DFT results

## corundum (alumina), vacancy on the Al sublattice adjacent to Hf at the Al position, charge -2, atom: O with 2 Al at 1.75 to 1.85 Å and 1 Hf at 1.89 Å, 1.9 Å from the defect
r²SCAN results
QTAIM atomic charge of O in the ground state: -1.45 e
O Bader charge variation ΔQ with respect to the perfect lattice: 0.22 e

## amorphous HfO2 with 6.7 F per nm², O atom (in CHO2; bonded to C, and to Hf of the surface; one of 2 alike) of reacted HCOOH (split into CHO2 (on Hf) and H (on O)), coverage 0.84 per nm²
r2SCAN on r2SCAN+rVV10 geometries results
remark: one small patch, and a learned potential made the glass; the surface is metastable, as it has a lower form; other products may be lower
atoms-in-molecules (AIM) charge on O in the ground state: -1.26 e
final-state Bader charge of O, including the core-hole charge: -0.73 e
increase in the adsorbate's Bader electron population with the core hole (an overestimate of the charge transfer): 0.18
range of initial-state O 1s core-level shifts among like atoms (max − min): 0.08 eV

## baddeleyite (zirconia), Ca at the Zr position adjacent to Al at the Zr position, charge -3
r²SCAN results
QTAIM charge on one O atom 3.1 Å away from the defect center (3rd highest of the 3 different values there): -1.43 e
Bader atomic charge of a single oxygen atom located 3.1 Å from the centre of the defect, ranked 2nd highest by value of 3 types at that distance: -1.35 e
Bader atomic charge of a single oxygen atom located 3.1 Å from the centre of the defect, ranked highest by value of 3 types at that distance: -1.29 e
atoms-in-molecules (AIM) charge of one oxygen atom 3.2 Å from the defect's center: -1.30 e
atoms-in-molecules (AIM) charge of one oxygen atom 3.4 Å from the defect's center: -1.30 e
atoms-in-molecules (AIM) charge of one oxygen atom 3.5 Å from the defect's center: -1.43 e

## hydroxyl-covered hexagonal La<sub>2</sub>O<sub>3</sub>(0001) bearing 10.0 OH groups per square nanometer, surface O atom (bonded to 5 La; 3.3 Å below the adsorbate-free surface's top heavy atom) beside reacted Cl2 (split into 2 × Cl (on La)), coverage 0.83 per nm²
r2SCAN on r2SCAN+rVV10 geometries results
remark: one of several forms of this termination; the surface is metastable, as it has a lower form; other products may be lower
atoms-in-molecules (AIM) charge on O in the ground state: -1.38 e

## clean β-Ga<sub>2</sub>O<sub>3</sub>(010) slab, surface O atom (bonded to 2 Ga, and to Mo of the adsorbate; 0.2 Å below the adsorbate-free surface's top heavy atom) beside reacted MoF6 (split into F4Mo (on Ga and O) and 2 × F (on Ga)), coverage 0.73 per nm²
r2SCAN on r2SCAN+rVV10 geometries results
remark: the surface is metastable, as it has a lower form; other products may be lower; less sure, as electrons probably drifted into a level that the hole pulls down
final-state Bader charge of O, including the core-hole charge: -0.70 e

## α-cristobalite SiO2(101) with 4.9 single silanols per nm², surface O atom (bonded to H and Si, and to W of the adsorbate; 0.1 Å above the adsorbate-free surface's top heavy atom) beside the adsorbed product of the step W(CO)6 → W(CO)5* + CO, coverage 0.61 per nm²
r2SCAN on r2SCAN+rVV10 geometries results
remark: the product may have lower forms
atoms-in-molecules (AIM) charge on O in the ground state: -1.49 e
final-state Bader charge of O, including the core-hole charge: -0.91 e

## HfZrO4 (Pc), F on O's site next to Ti on Hf's site, polar orthorhombic phase, Hf and Zr in alternate (001) planes, charge +1, on the O site with 2 Hf at 2.04 to 2.13 Å and 1 Zr at 2.17 Å
r²SCAN results
atoms-in-molecules (AIM) charge of one oxygen atom 3.0 Å from the defect's center: -1.31 e
O Bader charge averaged over 2 atoms located 3.1 Å from the center of the defect: -1.29 e
O Bader charge averaged over 3 atoms located 3.3 Å from the center of the defect: -1.33 e
atoms-in-molecules (AIM) charge of one oxygen atom 3.7 Å from the defect's center: -1.32 e
atoms-in-molecules (AIM) charge of one oxygen atom 3.9 Å from the defect's center: -1.31 e
atoms-in-molecules (AIM) charge of one oxygen atom 4.3 Å from the defect's center: -1.35 e